[r2SCAN meta-GGA] tetragonal Ca2Rh4Sn3Sb in P-4m2: unscreened free-carrier plasma energy ħω_p = 3.64 eV, lowest principal unscreened plasma frequency = 2.72 eV, lowest plasmon energy = 13.82 eV, plasmonic FOM (−Re ε/Im ε) at 633 nm = 0.68, solar absorptivity of the opaque material = 39 %, daylight transmittance of a 10 nm film = 40 %
[r2SCAN meta-GGA] Zr6Zn5In in Immm: average Bader charge of Zr = 1.05 e, average Bader charge of Zn = -1.03 e, average Bader charge of In = -1.15 e
[r2SCAN meta-GGA] triclinic KMg(SO4)2 in P-1: ΔH_f = -1.8 eV/atom
[r2SCAN+rVV10] Rb2SrMgBi2 in Pmc21: calculated E_gap = 0.5 eV
[r2SCAN meta-GGA] orthorhombic Sc3Sn7 in Cmmm: width of the hyperbolic frequency range = 0.00 eV, ⟨ε_2^inter⟩ (800–2500 nm) = 60
[r2SCAN meta-GGA] monoclinic NbV3Mo in C2/m: net magnetization = 0.1 μB/atom
[r2SCAN+rVV10] orthorhombic C3H6ClN3O4 in Cmc21: K/G = 1.94, longitudinal acoustic velocity = 4.26 km s⁻¹, transverse sound velocity = 2.35 km s⁻¹, average elastic wave velocity v_m = 2.62 km s⁻¹, Debye characteristic temperature = 366 K, minimum lattice thermal conductivity = 1.1 W/(m·K)
[r2SCAN meta-GGA] rhombohedral Ni2PdSn4 in R-3m: NN Ni–Sn separation = 2.57 Å, NN Ni–Pd separation = 2.65 Å
[r2SCAN+rVV10] rhombohedral YScSbTe in R3m: ρλ product along the least favorable axis = 56.9 ×10⁻¹⁶ Ω m², spin polarization P of the electric current = -3 %
[r2SCAN meta-GGA] rhombohedral AuSn2 in R-3m, 119Sn Mössbauer effect: Sn Mössbauer isomer shift with respect to CaSnO3 or SnO2 = 2.62 mm/s, quadrupole splitting ΔE_Q of Sn = 0.63 mm/s, principal EFG component V_zz at the Sn site = -7.65 ×10²¹ V/m², quadrupole asymmetry parameter for tin = 0.00
[r2SCAN meta-GGA] orthorhombic La3IrSn2 in Pnma, 193Ir Mössbauer effect: Ir IS vs. Ir metal = 0.92 mm/s
[r2SCAN meta-GGA] monoclinic MoGeAs in C2/m: reflection dip wavelength λ_dip = 690 nm, reflectivity at the bottom of the spectral dip = 45 %